First-principles data

Hf2V2C3N (space group Pmmm), neutral H interstitial, 32-atom cell, from the pure elements by DFT-r2SCAN -> formation energy 1.3 eV
Sc₄GeAs₂Se (space group #10), Ti_Sc (next to 3 As, 1 Ge and 2 Se), doped with 12.5% titanium by HSE12s -> density of states within about 0.4 eV of the Fermi level 0.218 states/eV per atom
Co2NiPt3Si6 (space group Pm) by DFT-r2SCAN -> mean distance from Ni to its 6 nearest neighbours 2.417 Å, mean distance from Pt to its 6 nearest neighbours 2.499 Å
Pt₃Ni₅ (space group #160) by MACE-MPA-0 (machine-learned potential) -> formation energy 0.0 eV/atom
Al2AsSb (space group R-3m), (010) surface, 9.5 Å film by DFT (LDA) (remark: doubtful: it includes the strain energy of another functional's geometry) -> surface energy 0.8 J/m2
In₈Al, film with its surfaces parallel to the (100) planes, thickness of about 10 Å, with substitution of the outermost In by Cd by DFT-HSE06 -> density of states within about 0.2 eV of the Fermi level 0.321 states/eV per atom
FePt₂, film with its surfaces parallel to the (10-10) planes, thickness of about 15 Å, with substitution of the outermost Fe by Os by DFT-r2SCAN -> density of states within about 0.2 eV of the Fermi level 0.699 states/eV per atom, spin polarisation near the Fermi level -14.80 %, largest spin moment on one atom 3.385 μB
CoSn₂ (space group #140) by HSEsol -> density of states within about 0.4 eV of the Fermi level 0.309 states/eV per atom
WMo2Ge4Si2 (space group Fmm2), (100) surface, 9.2 Å film by DFT (LDA) -> density of states within about 0.2 eV of the Fermi level 0.618 states/eV per atom
MgZr₃Co₂ (space group #123), (101)-oriented surface, film thickness 11.8 Å by DFT-r2SCAN -> calculated band gap 0.0 eV
Zr3Ir2NiZnAl2 (space group Amm2), (010) surface, 12.2 Å film by DFT-PBEsol -> surface energy 2.4 J/m2
Pb2SeTe (space group Pm), Bi substituting for Te (site 3 of 3), 1 in 6 by optB88-vdW (remark: doubtful: it includes the strain energy of another functional's geometry) -> substitution energy 1.5 eV
ScNiAl₄ (space group #11) by MACE-MPA-0 (machine-learned potential) -> volume 16 Å³/atom
In2NP (space group P3m1), neutral In vacancy (site 4 of 6), 36-atom cell, from the pure elements by MACE-MPA-0 (machine-learned potential) -> formation energy 3.2 eV
CdS (space group #59), As_S (site 1 of 2), substitution level 1/12 by DFT-PBEsol -> substitution energy 2.2 eV
TaSn₃SSe₇ (space group #6), nanosheet, 2-layer by BEEF-vdW -> density of states within about 0.2 eV of the Fermi level 0.166 states/eV per atom
Nb₂Co₃Cu (space group #40) by DFT-PBEsol -> bulk modulus 233 GPa
NiS₂, film with its surfaces parallel to the (100) planes, thickness of about 9 Å, with substitution of the outermost S by Se by HISS -> density of states within about 0.2 eV of the Fermi level 0.494 states/eV per atom
ErTlSe₂ (space group #166), (11-20)-oriented surface, film thickness 4.1 Å by DFT-PBEsol -> largest spin moment on one atom 2.713 μB
La₂CuSi₂ (space group #12), Ga_Si (3-fold site), substitution level 1/12 by DFT-PBEsol -> density of states within about 0.4 eV of the Fermi level 0.649 states/eV per atom
YZrN₂ (space group #166) by WC -> density of states within about 0.4 eV of the Fermi level 0.224 states/eV per atom
BaScAuS3 (space group P21/m), (010) surface, 7.8 Å film by DFT-PBEsol -> electron affinity 3.4 eV
ordered Si₀.₅Ge₀.₅ (space group #12), (001)-oriented surface, H-terminated 20.1 Å slab by HSE06@PBE (remark: doubtful: the cell's symmetry or starting geometry may have kept it from a lower structure) -> calculated smallest direct gap 1.674 eV
Y₄ScS₄ (space group #87), (110)-oriented surface, film thickness 11.9 Å by TASK -> calculated band gap 0.0 eV